With r2SCAN on HSE06 geometries, we obtain for the S-Fe pair (S_N–Fe_Ga) in gallium nitride GaN (charge +1, spin 5/2, about C3v symmetry, nucleus: Ga with 4 N at 1.93 to 1.96 Å, 2.92 Å from the atom with the most spin, mean of 3 alike) (remark: the sign means little, as η is near 1) a nuclear quadrupole coupling constant (NQCC) of gallium-69 of -9.89 MHz. Calculations on Ga-site As in beta-Ga2O3 (charge +1, spin 1/2, on the Ga site with 4 O at a mean 1.84 Å, about Cs symmetry, nucleus: Ga with 6 O at 1.93 to 2.07 Å, 3.35 Å from the atom with the most spin, mean of 2 alike) with DD-PBE0 on HSE06 geometries (remark: this charge is never the stable one) yield a nuclear quadrupole coupling constant (NQCC) of gallium-69 of 11.2 MHz and a spin-up minus spin-down electron count in the atom's Voronoi cell of 0.004 electrons.